Simulation summary

Q: What does PBEsol at r2SCAN's lattice give for O at the C position in 4H-SiC (4H polytype, charge 0, Cs symmetry, atom: the defect's O, with 2 Si as neighbours)?
A: The highest single-atom vibrational wavenumber with all other atoms frozen is 727 1/cm.